BiYNa₂O₄ (space group P2/m) | WC | calculated E_g^dir 2.363 eV
MoSTe (space group Cm), +3% axial strain along [010] at fixed cross-section | r2SCAN+D3(BJ) | calculated E_g^dir 1.118 eV
AgNa₂PO₄ (space group I4̄2m) | r2SCAN0+SOC | calculated E_g^dir 5.376 eV
In4GaP4As (space group Imm2), on the lattice of In4GaP4Sb | PBEsol | calculated E_g^dir 0.187 eV
Pt₂Ti₂GeSi (space group R3m), [0001] axis strained uniaxially by -0.75% | HSE06 | calculated E_g^dir 2.038 eV
zinc-blende InSb, [110] axis strained uniaxially by +2% | r2SCAN (remark: doubtful: the gap is so narrow that the bands may be crossed or inverted) | calculated E_g^dir 0.048 eV; vs observed: unstrained InSb (ZnS type, F-43m): band gap = 0.17 eV (298 K)
AlSI (space group C2/m) | LDA | calculated E_g^dir 1.549 eV
RhLiRbCsBr₆ (space group P3m1), -1.5% equibiaxial strain in (112̄0) | HSE06 | calculated E_g^dir 2.823 eV
GaZn₂LiS₄ (space group I4̄2m) | r2SCAN | calculated E_g^dir 3.118 eV
Cd₄SSe₃ (space group R3m) | r2SCAN0+SOC | calculated E_g^dir 2.311 eV
HgSnS₂ (space group P3m1), [112̄0] axis strained uniaxially by +0.5% | PBEsol (remark: doubtful: it relaxed to a cell whose proportions differ from the given one's by over 8%) | calculated E_g^dir 0.966 eV
TiSi₂C₃ (space group P3m1), [0001] axis strained uniaxially by -1% | WC | calculated E_g^dir 1.244 eV
Sn2Ge3S2Te3 (space group Cm), -0.5% uniaxial strain along [100] | HSE06 | calculated E_g^dir 0.804 eV | strain energy per atom 0.054 meV/atom | tension-positive uniaxial stress -0.145 GPa
Ag₂CaSiS₃Se (space group P1) | PBEsol | calculated E_g^dir 0.679 eV
HgCd₃Se₄ (space group P3m1) | HSE06 | calculated E_g^dir 0.947 eV
Cu₂Cs₂Cl₂IBr (space group Amm2), [001] axis strained uniaxially by +3% | DD-RSH-CAM | calculated E_g^dir 5.190 eV